DFT results

Compound & Symmetry & Functional & Calculated largest E$_g$ near the Fermi energy [eV] & Calculated E$_{LUMO}$ − E$_{HOMO}$ [eV] \\
\hline
barium carbodiimide (BaCN$_2$) & R-3c & r2SCAN0 & 4.146 & 4.146 \\